DFT results

| Compound | Space group | System | Method | Remark | Result |
|---|---|---|---|---|---|
| trigonal Pt$_{5}$S$_{3}$Se$_{5}$Te$_{2}$ | P3m1 | - | r2SCAN+D3(BJ) | - | cell length a 3.730 Å; c-axis length 26.32 Å |
| trigonal MgSnCoF$_{6}$(11-20) slab | P312 | 10.6 Å thick film | HISS | doubtful: it includes the strain energy of another functional's geometry | surface energy γ 0.3 J m-2 |
| Nb5WMo4 | P4/mmm | (101) surface, 12.5 Å film | rev-vdW-DF2 | doubtful | density of states N(E) averaged over approximately E$_{F}$ ± 0.2 eV 0.914 states/eV per atom |
| tetragonal Sr$_{3}$YZn$_{4}$(110) slab | P4/mmm | 5.3 Å thick film | vdW-DF-C09 | doubtful: it includes the strain energy of another functional's geometry | surface energy γ 1.1 J m-2 |